Simulation summary

Within r2SCAN meta-GGA, Nb₃Ru (space group #63) is found to have a cell volume per atom of 16.7 A^3/atom.
Pt₃Cu₂ (space group #166) was studied in EAM (force field), where its elastic stiffness constant C44 equals 48.19 GPa, its highest Γ-point phonon frequency of the simulation cell equals 247.8 1/cm, its ν (Hill average) equals 0.365, its longitudinal sound speed in the polycrystalline material equals 3.848 km/s, its polycrystalline shear wave velocity equals 1.774 km/s and its Debye temperature from elastic constants equals 248.6 K.
Within r2SCAN meta-GGA, V₄MnCrAl₂ (space group #47) (superlattice with a 2 + 2 repeat) is found to have a theoretical Eg of 0.00 eV.
Ti₃Pb (space group #223) was studied in HSE03 (remark: doubtful: the cells may be in different spin or electronic states, so their differences needn't come from the stated change), where its cell volume per atom equals 18.7 A^3/atom.
Within r2SCAN meta-GGA, Ba₃Ca₃S₅ (space group #8) (superlattice with a 1 + 1 repeat) is found to have an average DOS within approximately ±0.4 eV of the Fermi level of 0.337 states/eV per atom.
Within r2SCAN meta-GGA, HfLi₂Ag₂Hg (space group #8) is found to have a ρ of 9.347 g/cm3, an average nearest-neighbor distance of 2.762 angstrom, an a-axis lattice constant of 10.07 angstrom, a unit-cell edge length b of 3.174 angstrom, a lattice parameter c of 7.130 angstrom and a lattice parameter β (conventional cell) of 108.3 degrees.
TaMoC₂ (space group #187) (superlattice with a 3 + 3 repeat) was studied in DFT (PBEsol), where its average DOS within approximately ±0.4 eV of the Fermi level equals 0.494 states/eV per atom.
Within SCAN, CrFeIr6 (space group Pmma) (2 + 2 superlattice) (remark: not the ground state) is found to have a magnetization M of 0.58 Bohr magnetons per atom.
Within HSE06 hybrid DFT, SrCaPd₂Ga (space group #3) (superlattice with a 2 + 2 repeat) is found to have a theoretical Eg of 0.00 eV.
La₂CoNi (space group #164) (superlattice with a 1 + 1 repeat) was studied in MACE-MPA-0 (machine-learned potential), where its formation energy from the elements equals -0.18 eV atom⁻¹.
Within DFT (PBEsol), LiLuPdSi (space group #216) is found to have an electron effective mass of 0.44 m_0.
Within HSEsol, a sheet of SiP (two layers, parallel, P over P) is found to have an ionization potential (IP) of 6.18 eV.
TaMoCu₃Ni₃ (space group #187) (superlattice with a 1 + 1 repeat) was studied in r2SCAN meta-GGA, where its cell volume per atom equals 12.4 A^3/atom.
PdAl (space group #62) was studied in DFT (PBEsol) (remark: doubtful: it relaxed to a cell whose proportions differ from the given one's by over 8%), where its average DOS within approximately ±0.4 eV of the Fermi level equals 0.311 states/eV per atom.
Ca6SeTeS4 (space group C2) was studied in HSE06 hybrid DFT, where its theoretical Eg equals 2.93 eV.
Within rev-vdW-DF2, NbWS₄ (space group #166) (superlattice with a 1 + 1 repeat) is found to have a cell volume per atom of 18.7 A^3/atom.
ordered Ru₂Si₀.₅Ge₀.₅ (space group #26) (superlattice with a 1 + 1 repeat) was studied in r2SCAN meta-GGA, where its theoretical Eg equals 0.00 eV.
Ti4GaCuZn6 (space group P2/c) (2 + 2 superlattice) was studied in HSE06 hybrid DFT, where its formation energy from the elements equals -0.26 eV atom⁻¹.
Within DFT (PBEsol), Ti₅Cr (space group #189) is found to have a magnetization M of 0.29 Bohr magnetons per atom.
Within MACE-MPA-0 (machine-learned potential), Nb₂Ni₃ (space group #129) is found to have a cell volume per atom of 13.9 A^3/atom.
Within mBEEF, ordered SrCuAl₀.₅Ga₀.₅N (space group #99) (superlattice with a 1 + 1 repeat) (remark: doubtful: it includes the strain energy of another functional's geometry) is found to have a formation energy from the elements of -0.55 eV atom⁻¹.
Within r2SCAN meta-GGA, MgZrCo₄ (space group #216) is found to have an average DOS within approximately ±0.4 eV of the Fermi level of 0.910 states/eV per atom, a DOS spin polarization near EF of -47.86 % and a highest spin magnetic moment among all atomic sites of 1.620 μB.
Within r2SCAN meta-GGA, ordered ZrTaPt₂Si₀.₅Ge₁.₅ (space group #6) (superlattice with a 1 + 1 repeat) is found to have an average DOS within approximately ±0.4 eV of the Fermi level of 0.455 states/eV per atom.
Within r2SCAN meta-GGA, Li₂TiCrSe₄ (space group #10) is found to have a formation energy from the elements of -1.25 eV atom⁻¹.